Simulation summary

Calculations on Th<sub>3</sub>Si<sub>2</sub> (P4/mbm, #127) with r2SCAN meta-GGA yield a reflectivity (450 nm) of 58 %, a reflectivity (550 nm) of 62 %, a reflectivity (633 nm) of 65 % and a reflectivity (650 nm) of 65 %.
Calculations on BaBiAs2 (C2/m) with r2SCAN+rVV10 yield a reflectivity (450 nm) of 43 %, a reflectivity (550 nm) of 46 %, a reflectivity (633 nm) of 45 % and a reflectivity (650 nm) of 44 %.
Calculations on Hf6Os7Al16 (Fm-3m) with r2SCAN meta-GGA yield a reflectivity (450 nm) of 52 %, a reflectivity (550 nm) of 48 %, a reflectivity (633 nm) of 50 % and a reflectivity (650 nm) of 50 %.
With r2SCAN meta-GGA, we obtain for Al<sub>4</sub>Ca<sub>5</sub> (C2/m, #12) a reflectivity (450 nm) of 50 %, a reflectivity (550 nm) of 64 %, a reflectivity (633 nm) of 59 % and a reflectivity (650 nm) of 59 %.
With r2SCAN meta-GGA, we obtain for PtNi<sub>3</sub> (I4/mmm, #139) a reflectivity (450 nm) of 69 %, a reflectivity (550 nm) of 69 %, a reflectivity (633 nm) of 70 % and a reflectivity (650 nm) of 70 %.
Calculations on BiGa<sub>2</sub>Hf<sub>5</sub> (I4/mcm, #140) with r2SCAN meta-GGA yield a reflectivity (450 nm) of 42 %, a reflectivity (550 nm) of 45 %, a reflectivity (633 nm) of 47 % and a reflectivity (650 nm) of 47 %.
With r2SCAN meta-GGA, we obtain for Au<sub>3</sub>PdSr<sub>2</sub>Ge<sub>4</sub> (P-4m2, #115) a reflectivity (450 nm) of 41 %, a reflectivity (550 nm) of 53 %, a reflectivity (633 nm) of 63 % and a reflectivity (650 nm) of 65 %.
Calculations on Ga<sub>2</sub>InBa<sub>2</sub> (C2/c, #15) with r2SCAN meta-GGA yield a reflectivity (450 nm) of 49 %, a reflectivity (550 nm) of 53 %, a reflectivity (633 nm) of 54 % and a reflectivity (650 nm) of 54 %.
With r2SCAN meta-GGA, we obtain for GaPtTi<sub>2</sub> (P4/mmm, #123) a reflectivity (450 nm) of 45 %, a reflectivity (550 nm) of 52 %, a reflectivity (633 nm) of 54 % and a reflectivity (650 nm) of 55 %.
Calculations on Mo<sub>2</sub>W (Cmmm, #65) with r2SCAN meta-GGA yield a reflectivity (450 nm) of 59 %, a reflectivity (550 nm) of 57 %, a reflectivity (633 nm) of 57 % and a reflectivity (650 nm) of 57 %.
Calculations on Ba2PdCmO6 (Fm-3m) with r2SCAN meta-GGA yield a reflectivity (450 nm) of 19 %, a reflectivity (550 nm) of 11 %, a reflectivity (633 nm) of 11 % and a reflectivity (650 nm) of 12 %.
With r2SCAN meta-GGA, we obtain for GaZn<sub>14</sub>Ag (Amm2, #38) a reflectivity (450 nm) of 84 %, a reflectivity (550 nm) of 82 %, a reflectivity (633 nm) of 79 % and a reflectivity (650 nm) of 78 %.
Calculations on InAu<sub>6</sub>Y<sub>2</sub> (P-3m1, #164) with r2SCAN meta-GGA yield a reflectivity (450 nm) of 57 %, a reflectivity (550 nm) of 69 %, a reflectivity (633 nm) of 68 % and a reflectivity (650 nm) of 68 %.
Calculations on SnPd<sub>2</sub>Te (P-6m2, #187) with r2SCAN meta-GGA yield a reflectivity (450 nm) of 53 %, a reflectivity (550 nm) of 56 %, a reflectivity (633 nm) of 63 % and a reflectivity (650 nm) of 63 %.
With r2SCAN meta-GGA, we obtain for GaRhRuZr (F-43m, #216) a reflectivity (450 nm) of 41 %, a reflectivity (550 nm) of 46 %, a reflectivity (633 nm) of 53 % and a reflectivity (650 nm) of 53 %.
With r2SCAN meta-GGA, we obtain for Sn<sub>2</sub>Ga<sub>2</sub>In (I4/mmm, #139) a reflectivity (450 nm) of 77 %, a reflectivity (550 nm) of 75 %, a reflectivity (633 nm) of 74 % and a reflectivity (650 nm) of 73 %.
Calculations on Rh<sub>3</sub>Sr<sub>2</sub>Ge<sub>2</sub> (Pmma, #51) with r2SCAN meta-GGA yield a reflectivity (450 nm) of 52 %, a reflectivity (550 nm) of 49 %, a reflectivity (633 nm) of 52 % and a reflectivity (650 nm) of 53 %.
Calculations on BaInGa (P-6m2) with r2SCAN meta-GGA yield a reflectivity (450 nm) of 47 %, a reflectivity (550 nm) of 33 %, a reflectivity (633 nm) of 30 % and a reflectivity (650 nm) of 35 %.
Calculations on W<sub>2</sub>P<sub>3</sub> (C2/m, #12) with r2SCAN meta-GGA yield a reflectivity (450 nm) of 41 %, a reflectivity (550 nm) of 44 %, a reflectivity (633 nm) of 45 % and a reflectivity (650 nm) of 46 %.
With r2SCAN meta-GGA, we obtain for Ga<sub>5</sub>Nb<sub>2</sub> (P4/mbm, #127) a reflectivity (450 nm) of 51 %, a reflectivity (550 nm) of 53 %, a reflectivity (633 nm) of 56 % and a reflectivity (650 nm) of 56 %.
Calculations on FeCrVTi (P4mm, #99) with r2SCAN meta-GGA yield a reflectivity (450 nm) of 54 %, a reflectivity (550 nm) of 52 %, a reflectivity (633 nm) of 52 % and a reflectivity (650 nm) of 53 %.
Calculations on Sn<sub>3</sub>BaAs<sub>3</sub> (R-3, #148) with r2SCAN+rVV10 yield a reflectivity (450 nm) of 42 %, a reflectivity (550 nm) of 38 %, a reflectivity (633 nm) of 32 % and a reflectivity (650 nm) of 32 %.
Calculations on SnZn<sub>2</sub>Ni<sub>9</sub> (P4/mmm, #123) with r2SCAN meta-GGA yield a reflectivity (450 nm) of 59 %, a reflectivity (550 nm) of 66 %, a reflectivity (633 nm) of 67 % and a reflectivity (650 nm) of 67 %.
Calculations on Ag3Zn (C2/m) with r2SCAN meta-GGA yield a reflectivity (450 nm) of 65 %, a reflectivity (550 nm) of 89 %, a reflectivity (633 nm) of 92 % and a reflectivity (650 nm) of 92 %.
With r2SCAN meta-GGA, we obtain for AlCu<sub>4</sub> (P2<sub>1</sub>/m, #11) a reflectivity (450 nm) of 54 %, a reflectivity (550 nm) of 72 %, a reflectivity (633 nm) of 86 % and a reflectivity (650 nm) of 87 %.
With r2SCAN meta-GGA, we obtain for SrCaF5 (P4/mmm) a reflectivity (450 nm) of 1 %, a reflectivity (550 nm) of 15 %, a reflectivity (633 nm) of 19 % and a reflectivity (650 nm) of 18 %.
With r2SCAN meta-GGA, we obtain for RuY<sub>2</sub>Si (P2<sub>1</sub>/m, #11) a reflectivity (450 nm) of 54 %, a reflectivity (550 nm) of 51 %, a reflectivity (633 nm) of 54 % and a reflectivity (650 nm) of 55 %.
Calculations on In<sub>13</sub>Pd<sub>6</sub>Yb<sub>2</sub> (C2/m, #12) with r2SCAN meta-GGA yield a reflectivity (450 nm) of 64 %, a reflectivity (550 nm) of 66 %, a reflectivity (633 nm) of 66 % and a reflectivity (650 nm) of 67 %.
Calculations on PtRhLa<sub>2</sub>Ge<sub>4</sub> (Amm2, #38) with r2SCAN meta-GGA yield a reflectivity (450 nm) of 42 %, a reflectivity (550 nm) of 46 %, a reflectivity (633 nm) of 47 % and a reflectivity (650 nm) of 49 %.
With r2SCAN meta-GGA, we obtain for Ag4Au2Bi3 (C2/m) a reflectivity (450 nm) of 65 %, a reflectivity (550 nm) of 66 %, a reflectivity (633 nm) of 67 % and a reflectivity (650 nm) of 68 %.
With r2SCAN meta-GGA, we obtain for Al<sub>8</sub>ZnIr<sub>2</sub> (C2/m, #12) a reflectivity (450 nm) of 53 %, a reflectivity (550 nm) of 56 %, a reflectivity (633 nm) of 53 % and a reflectivity (650 nm) of 53 %.
Calculations on Cu<sub>2</sub>YLaAs<sub>4</sub> (P4mm, #99) with r2SCAN meta-GGA yield a reflectivity (450 nm) of 43 %, a reflectivity (550 nm) of 40 %, a reflectivity (633 nm) of 42 % and a reflectivity (650 nm) of 42 %.